Compound, Space group, Functional, Formation energy [eV per atom]
orthorhombic Hg3MgSeTe3, Amm2, r2SCAN meta-GGA, -0.41
triclinic GaBrI2, P-1, SevenNet-0+D3(BJ) (machine-learned potential), -0.91
rhombohedral InAuSe2, R-3m, DFT (PBEsol), -0.25
tetragonal Ag2NbZr3, P4/mmm, DFT (PBEsol), -0.03